DFT results

Within ωB97M(2) with measured sublimation enthalpies, the reaction Ru(C6H6)(tmm)(g) + 4 NH3(g) → Ru(s) + C6H6(g) + 4 HCN(g) + 7 H2(g) (tmm: trimethylenemethane) (remark: the same calculation in ωB97M-V missed its lab check) is found to have an enthalpy change of the reaction at 298 K of 5.84 eV. solid molybdenum formation via MoF₆(g) + 3/2 SiH₄(g) → Mo(s) + 3/2 SiF₄(g) + 3 H₂(g) was studied in CCSD(T) with measured sublimation enthalpies, where its enthalpy change of the reaction at 298 K equals -9.29 eV.